Computed values

monoclinic MgMnP$_4$O$_{12}$ in C2/c, no. 15 / r²SCAN+U / c$_V$(298 K): 0.717 J g⁻¹ K⁻¹
half-Heusler YPdBi in F-43m, at 300 K / DFT-r2SCAN / median mean free path of heat-carrying phonons: 48 nm / median v$_g$ of heat-carrying phonons: 2.0 km/s / median τ$_{ph}$ (heat carriers): 17 ps